At the r2SCAN level, orthorhombic Zr12Co5Bi (Immm, no. 71) shows a per-atom electron population of the occupied Zr(4d) states of 3.1, a normalized first moment of the occupied Zr 4d projected density of states about EF of -1.85 eV, a per-atom electron population of the occupied Co(3d) states of 7.8, a normalized first moment of the occupied Co 3d projected density of states about EF of -2.19 eV, a per-atom electron population of the occupied Bi(6s) states of 1.6 and a normalized first moment of the occupied Bi 6s projected density of states about EF of -11.95 eV.